Computed values

With rev-vdW-DF2, we obtain for the reaction CH3CH* → CH3* + CH* on Si-terminated TaSi2(10-12) (remark: this method missed its lab check) an E_a from the adsorbed reactant of 1.69 eV.
With optB88-vdW//rev-vdW-DF2, we obtain for the reaction CH3C* → CH3* + C* on Ru/Si-terminated CsCl-type RuSi(110) (remark: the same calculation in rev-vdW-DF2 missed its lab check) an E_a from the adsorbed reactant of 1.76 eV.
With RPBE//rev-vdW-DF2, we obtain for cleavage of hydrogen from surface-bound SiHF3, with SiF3 and H both staying adsorbed, on C54-TiSi2(111) terminated by silicon (remark: a pose with a barely broken bond is lower; DFT didn't follow the whole path) an E_a from the adsorbed reactant of 0.58 eV.
Calculations on PF2* → PF* + F* on Al/Ir-terminated IrAl(110) with r2SCAN+rVV10//rev-vdW-DF2 (remark: the same calculation in rev-vdW-DF2 missed its lab check; the saddle has no imaginary mode on a rigid slab; an earlier saddle may be higher) yield an E_a from the adsorbed reactant of 0.53 eV.
With RPBE//rev-vdW-DF2, we obtain for Mo(cyclo-CCHCHCHCH)(CH2CHCH2)(CO)2* → Mo(CH2CHCH2)(CO)2* + cyclo-CCHCHCHCH* on Mo(111) (remark: the saddle has no imaginary mode on a rigid slab; the barrier may be far too high, as the path may not begin at the reactant's lowest pose) an E_a from the adsorbed reactant of 0.58 eV.
Calculations on the reaction Si2Cl6* → SiCl2SiCl3* + Cl* on Si-terminated NiSi2(111) with optB88-vdW//rev-vdW-DF2 (remark: the same calculation in rev-vdW-DF2 missed its lab check) yield an E_a from the adsorbed reactant of 0.64 eV and a TS energy vs. gas-phase reactant of -0.01 eV.
With r2SCAN+rVV10//rev-vdW-DF2, we obtain for the decomposition of surface-bound CH3C to surface-bound CH2C and hydrogen adatom on Cu(111) (remark: the same calculation in rev-vdW-DF2 missed its lab check) an E_a from the adsorbed reactant of 1.06 eV.
With rev-vdW-DF2, we obtain for cyclo[C(CCH)CCHCHCH]* + * → cyclo[C(CC)CCHCHCH]* + H* on NiAl(110) (Al/Ni-terminated) (remark: this method missed its lab check) an E_a from the adsorbed reactant of 1.02 eV.
With r2SCAN+rVV10//rev-vdW-DF2, we obtain for bond cleavage in C2H2* yielding CHC* and H* on the Mo/N-terminated (001) facet of β-phase Mo2N (remark: the same calculation in rev-vdW-DF2 missed its lab check) an E_a from the adsorbed reactant of 0.33 eV and a TS energy vs. gas-phase reactant of -2.60 eV.
With RPBE//rev-vdW-DF2, we obtain for the decomposition of surface-bound C2H2 to surface-bound CHC and hydrogen adatom on Co(0001) an E_a from the adsorbed reactant of 1.07 eV and a TS energy vs. gas-phase reactant of -1.01 eV.
With RPBE//rev-vdW-DF2, we obtain for the reaction Ta(CH3)2* → Ta(CH2)(CH3)* + H* on Al-terminated Al3Ta(110) (remark: the barrier may be too low, as DFT didn't follow the whole path) an E_a from the adsorbed reactant of 0.72 eV.
Calculations on *H2O → *OH + *H on Ru(10-15) predosed with oxygen to 8.9 atoms nm⁻² (simulation cell of 1.35 nm² in the surface plane) with rev-vdW-DF2 (remark: this method missed its lab check on clean surfaces' barriers; the layer rearranges into a higher form than its reference, and a lower one may exist; the search may have missed a lower arrangement of the layer) yield an E_a from the adsorbed reactant of 1.47 eV, a reverse reaction barrier with respect to separately adsorbed products of 0.98 eV, a TS energy vs. gas-phase reactant of 0.50 eV and a ΔE_a,app (covered − clean), with gas-phase reference states of 0.83 eV.
With RPBE//rev-vdW-DF2, we obtain for the splitting of an adsorbed O2 molecule into 2 O adatoms on O-precovered Rh(111), initial O coverage 9.9 nm⁻² (simulation cell of 1.01 nm² in the surface plane) (remark: the layer rearranges into a higher form than its reference, and a lower one may exist; the search may have missed a lower arrangement of the layer; the reactant is unbound in this method, so this means little) an E_a from the adsorbed reactant of 0.73 eV.
With rev-vdW-DF2, we obtain for SiH2Br2* → SiHBr2* + H* on the Si-terminated Mo3Si(110) surface (remark: this method missed its lab check; it probably has a faster way to split) an E_a from the adsorbed reactant of 0.13 eV and a TS energy vs. gas-phase reactant of -1.56 eV.
Calculations on the reaction CH2NH* → CH2* + NH* on Si-terminated MnP-type RhSi(011) (axes b < a < c) with rev-vdW-DF2 (remark: this method missed its lab check) yield an E_a from the adsorbed reactant of 1.57 eV and a TS energy vs. gas-phase reactant of 0.07 eV.
Calculations on the surface reaction CH2C(C)CH2(a) → CH2CCH2(a) + C(a) over Al-terminated CuAl2(001) (θ phase) with optB88-vdW//rev-vdW-DF2 (remark: the same calculation in rev-vdW-DF2 missed its lab check; the surface itself rearranges; the saddle has no imaginary mode on a rigid slab; a much lower path may exist) yield an E_a from the adsorbed reactant of 1.90 eV.